DFT results

PBE predicts that monoclinic Mg5ZnO6 (space group C2/m, #12) ((010) biaxial strain, ε∥ = +1.5%, ε⊥ = 0) has a mean distance to the nearest neighbour of 2.141 Å, a shortest distance from O to its first shell of neighbours of 2.128 Å and a longest distance from O to its first shell of neighbours of 2.192 Å.
PBE+D3(BJ) predicts that trigonal Se (space group P3221) (-3.6% biaxial strain in the (10-10) plane, other dimensions held) has a mean distance to the nearest neighbour of 2.439 Å, a shortest distance from Se to its first shell of neighbours of 2.435 Å and a longest distance from Se to its first shell of neighbours of 2.446 Å.
PBEsol predicts that trigonal PdNiAgIn2 (space group P3m1, #156) ((0001) biaxial strain, ε∥ = +1.5%, ε⊥ = 0) has a mean distance to the nearest neighbour of 2.640 Å, a shortest distance from Pd to its first shell of neighbours of 2.681 Å and a longest distance from Pd to its first shell of neighbours of 2.924 Å.
PBE gives orthorhombic Sn2Si3 (space group Imm2, #44) (at the lattice parameters of Ge2Si3) a mean distance to the nearest neighbour of 2.378 Å and a mean distance from the Sn site to its 4 nearest neighbours of 2.496 Å.
PBEsol predicts that rhombohedral Hg5SeTe4 (space group R3m, #160) (at the lattice parameters of Cd5SeTe4) has a mean distance to the nearest neighbour of 2.761 Å and a mean distance from the Hg site to its 4 nearest neighbours of 2.782 Å.
r2SCAN gives cubic Li2AuSb (space group F-43m, #216) (uniaxial strain ∥ [111]: +2.4%, transverse dimensions constant) a mean distance to the nearest neighbour of 2.838 Å, a shortest distance from Au to its first shell of neighbours of 2.833 Å and a longest distance from Au to its first shell of neighbours of 2.927 Å.
PBE predicts that BaSrTi2O6 (space group P4/mmm) (on the lattice of BaSrHf2O6) has a mean distance to the nearest neighbour of 2.239 Å and a mean distance from the Ti site to its 6 nearest neighbours of 2.083 Å.
PBE predicts that tetragonal GaInN2 (space group P4/mmm, #123) (at the lattice parameters of GaScN2) has a mean distance to the nearest neighbour of 2.203 Å and a mean distance from the In site to its 6 nearest neighbours of 2.209 Å.
PBEsol gives HfZr2SiO8 (space group Amm2) (on the lattice of HfZr2TiO8) a mean distance to the nearest neighbour of 1.940 Å and a mean distance from the Si site to its 4 nearest neighbours of 1.855 Å.
PBE+D3(BJ) gives trigonal Hg2PI (space group P3m1, #156) (at the lattice parameters of Cd2PI) a mean distance to the nearest neighbour of 2.609 Å and a mean distance from the Hg site to its first shell of neighbours of 2.504 Å.
PBEsol predicts that a sheet of MoVS4 (at the lattice parameters of HfVS4) has a mean distance to the nearest neighbour of 2.400 Å, a height between the outermost atoms of 2.854 Å and a mean distance from the Mo site to its 6 nearest neighbours of 2.439 Å.
PBE predicts that Sr2MgWO6 (space group I4/m) (-3% biaxial strain in the (001) plane, other dimensions held) has a mean distance to the nearest neighbour of 2.059 Å, a shortest distance from O to its first shell of neighbours of 1.914 Å and a longest distance from O to its first shell of neighbours of 2.084 Å.